formula  symmetry  case  theory  result
Mo2SSe2Te  #156  bismuth-on-tellurium substitution, 1 of 4 replaced  PBE+D3(BJ)  calculated gap between filled and empty levels 0.000 eV; calculated widest gap near the Fermi level 0.209 eV
C4Nb2TaTi  #10  neutral antisite niobium on the titanium sublattice, calculated in a cell of 32 atoms  PBEsol  density of states within about 0.4 eV of the Fermi level 0.335 states/eV per atom